Calculated properties

AgInSe<sub>2</sub> (silver indium selenide) [R-3m, no. 166] / r2SCAN+rVV10 / E<sub>form</sub>: -0.48 eV atom⁻¹ [measured: AgInSe2 (I-42d): formation enthalpy = -241.8 kJ/mol]
anatase TiO2 [I41/amd] / r2SCAN+U / E<sub>form</sub>: -3.30 eV atom⁻¹ [measured: formation enthalpy = -935 kJ/mol (anatase, 298 K)]